crystal & symmetry & case & method & remark & result \\
\hline
AuAgSn$_4$ & C2/m, monoclinic & - & r2SCAN & - & lattice parameter along the a axis 6.766 Å; b-axis lattice constant 6.692 Å; cell length c 6.752 Å \\
NaAgO & Cmme, orthorhombic & - & r2SCAN & - & lattice parameter along the a axis 5.638 Å; b-axis lattice constant 6.116 Å; cell length c 5.315 Å \\
ScHfRhCo & F-43m & Au substituting for Rh, 1 in 8 & r2SCAN & - & lattice parameter along the a axis 6.436 Å; mean distance between the dopant and its 8 nearest neighbours 2.846 Å; per-atom volume change ΔV/V$_0$ 1.240 % \\
orthorhombic SrCuO$_2$ & - & In substituting for Sr (InSr), 1 out of 8 & r2SCAN & - & lattice parameter along the a axis 3.569 Å; b-axis lattice constant 15.95 Å; cell length c 3.951 Å; mean distance between the dopant and its 7 nearest neighbours 2.436 Å; per-atom volume change ΔV/V$_0$ -1.465 % \\
8H-ZnS & P6$_3$mc, hexagonal & C substituting for Zn (CZn) (site 2 of 4), 1 out of 24 & r2SCAN & - & lattice parameter along the a axis 3.815 Å; cell length c 24.68 Å; per-atom volume change ΔV/V$_0$ -1.270 % \\
AlMo$_6$ & C2/m, monoclinic & - & r2SCAN & - & lattice parameter along the a axis 7.688 Å; b-axis lattice constant 4.439 Å; cell length c 6.865 Å; crystallographic density D$_x$ 9.211 g cm⁻³; average nearest-neighbor distance 2.653 Å; average distance between Al and its 8 nearest neighbours 2.750 Å \\
purple plague (AuAl$_2$) & - & Si substituting for Al (SiAl), 1 out of 16 & r2SCAN & - & lattice parameter along the a axis 5.995 Å; mean distance between the dopant and its 4 nearest neighbours 2.576 Å; per-atom volume change ΔV/V$_0$ -0.567 % \\
Cu2TlInS4 & I-4 & Ti substituting for In, 1 in 4 & r2SCAN & - & lattice parameter along the a axis 5.574 Å; cell length c 11.13 Å; mean distance between the dopant and its 4 nearest neighbours 2.323 Å; per-atom volume change ΔV/V$_0$ -0.593 % \\
ordered LaPd$_2$In$_{0.5}$Al$_{0.5}$ & P$\bar{3}$m1, trigonal & Sn substituting for In (SnIn), 1 out of 4 & r2SCAN & - & lattice parameter along the a axis 4.547 Å; cell length c 9.609 Å; mean distance between the dopant and its 6 nearest neighbours 2.727 Å; per-atom volume change ΔV/V$_0$ 0.173 % \\
In$_2$Al$_4$AsSb$_5$ & P1, triclinic & - & r2SCAN & - & lattice parameter along the a axis 4.378 Å; b-axis lattice constant 7.234 Å; cell length c 11.59 Å \\
SrMnCr2O8 & P-3 & - & r2SCAN & not the ground state & lattice parameter along the a axis 5.444 Å; cell length c 6.856 Å \\
Sr2Pd4InAs3 & C222 & Co substituting for Pd (site 1 of 3), 1 in 12 & r2SCAN & - & lattice parameter along the a axis 6.144 Å; b-axis lattice constant 6.158 Å; cell length c 10.79 Å; mean distance between the dopant and its 4 nearest neighbours 2.454 Å; per-atom volume change ΔV/V$_0$ -0.915 % \\
HfGe5N8 & R-3m & O substituting for N (next to 4 Ge), 1 in 16 & r2SCAN & - & lattice parameter along the a axis 5.931 Å; cell length c 14.92 Å; mean distance between the dopant and its 4 nearest neighbours 2.116 Å; per-atom volume change ΔV/V$_0$ 2.424 % \\
orthorhombic PdSi & - & Ge substituting for Si (GeSi), 1 out of 16 & r2SCAN & - & lattice parameter along the a axis 5.610 Å; b-axis lattice constant 3.436 Å; cell length c 6.161 Å; mean distance between the dopant and its 8 nearest neighbours 2.625 Å; per-atom volume change ΔV/V$_0$ 0.584 % \\
Ni$_6$Zn$_2$N & - & (111) slab, ~12 Å thick, indexed on the ordered crystal's axes & PBEsol & - & lattice parameter along the a axis 5.097 Å; average nearest-neighbor distance 1.994 Å; thickness between the outermost atoms 10.75 Å \\
antifluorite Li$_2$O & - & As substituting for O (AsO), 1 out of 16 & r2SCAN & - & lattice parameter along the a axis 4.684 Å; mean distance between the dopant and its 8 nearest neighbours 2.315 Å; per-atom volume change ΔV/V$_0$ 7.443 % \\
Y$_6$SbP$_2$Se$_3$ & P$\bar{1}$, triclinic & S substituting for P (SP), 1 out of 6 & r2SCAN & - & lattice parameter along the a axis 4.087 Å; b-axis lattice constant 8.269 Å; cell length c 9.204 Å; mean distance between the dopant and its 6 nearest neighbours 2.831 Å; per-atom volume change ΔV/V$_0$ -0.349 % \\
K$_2$ZnGe$_2$O$_6$ & C222$_1$, orthorhombic & Hg substituting for Zn (HgZn), 1 out of 4 & r2SCAN & - & lattice parameter along the a axis 6.424 Å; b-axis lattice constant 9.927 Å; cell length c 10.87 Å; mean distance between the dopant and its 4 nearest neighbours 2.224 Å; per-atom volume change ΔV/V$_0$ 2.404 % \\
Sc$_6$MnBi$_2$ & P$\bar{6}$2m, hexagonal & Si substituting for Bi (SiBi), 16.7% Si-doped & r2SCAN & - & lattice parameter along the a axis 7.631 Å; cell length c 3.983 Å; mean distance between the dopant and its 9 nearest neighbours 2.947 Å; per-atom volume change ΔV/V$_0$ -2.308 % \\
Cd3SSe2 & P31m & P substituting for Se (site 2 of 2), 1 in 12 & r2SCAN & - & lattice parameter along the a axis 7.390 Å; cell length c 6.984 Å; mean distance between the dopant and its 4 nearest neighbours 2.511 Å; per-atom volume change ΔV/V$_0$ -0.718 % \\
C11b Cr$_2$Al & - & Mo substituting for Cr (MoCr), 25% Mo-doped & r2SCAN & - & lattice parameter along the a axis 3.005 Å; cell length c 8.772 Å; mean distance between the dopant and its 4 nearest neighbours 2.450 Å; per-atom volume change ΔV/V$_0$ 6.920 % \\
Ti2Rh & I4/mmm & Mg substituting for Rh, 1 in 9 & r2SCAN & - & lattice parameter along the a axis 3.062 Å; cell length c 9.879 Å; mean distance between the dopant and its 8 nearest neighbours 2.733 Å; per-atom volume change ΔV/V$_0$ 1.569 % \\
SrTiPt$_2$Al & I$\bar{4}$m2, tetragonal & - & r2SCAN & - & lattice parameter along the a axis 4.199 Å; cell length c 11.48 Å \\
Cd5S2Se2Te & Cm & - & HSE06 & - & lattice parameter along the a axis 22.53 Å; b-axis lattice constant 4.328 Å; cell length c 6.101 Å; crystallographic density D$_x$ 5.286 g cm⁻³; average nearest-neighbor distance 2.610 Å; ∠(a, c) of the conventional cell 105.7 ° \\